Calculated properties

[r2SCAN on r2SCAN+rVV10 geometries] uncovered (0001) face of ruthenium, surface Ru atom (bonded to H and 9 Ru; level with the adsorbate-free surface's top heavy atom; one of 3 alike) beside reacted HI (split into I (on Ru) and H (on Ru)), coverage 0.99 per nm² (remark: other products may be lower): Bader atomic charge q(Ru) in the electronic ground state = 0.02 e, Bader charge on Ru in the core-hole state, including the charge of the hole = -0.26 e, peak-to-peak variation of the initial-state ruthenium 3d5/2 shift among like atoms = 0.07 eV